1. TaVSn4S2Se10, sheet: DFT-PBEsol (remark: doubtful: it includes the strain energy of another functional's geometry) energy of mixing from VSn2SSe5 and TaSn2SSe5 as such sheets -0.589 meV/atom